Calculated properties

PBE0-D3(BJ) run on the gas-phase reaction Be(NEtMe)2 → Be(NHMe)(NEtMe) + C2H4 finished: imaginary frequency of the transition state (absolute value) = 724 cm-1, breaking C-H bond length in the transition state = 1.780 Å, breaking N-C bond length in the transition state = 1.572 Å, transition-state N-H bond length (bond being formed) = 1.121 Å
PBE0-D3(BJ) run on gas-phase reaction GaCl2(NiPr2) → GaCl2(NHiPr) + propene finished: imaginary frequency of the transition state (absolute value) = 1154 cm-1, breaking C-H bond length in the transition state = 1.704 Å, breaking N-C bond length in the transition state = 1.589 Å, transition-state N-H bond length (bond being formed) = 1.147 Å
PBE0-D3(BJ) run on gas-phase reaction PH2(iBu) → PH + isobutane finished: imaginary frequency of the transition state (absolute value) = 434 cm-1, breaking P-H bond length in the transition state = 1.688 Å, breaking P-C bond length in the transition state = 2.524 Å, transition-state C-H bond length (bond being formed) = 1.186 Å
PBE0-D3(BJ) run on gas-phase reaction Ca(OtBu)2 → Ca(OH)(OtBu) + Me2C=CH2 finished: imaginary frequency of the transition state (absolute value) = 1110 cm-1, breaking C-H bond length in the transition state = 1.636 Å, breaking O-C bond length in the transition state = 1.535 Å, transition-state O-H bond length (bond being formed) = 1.093 Å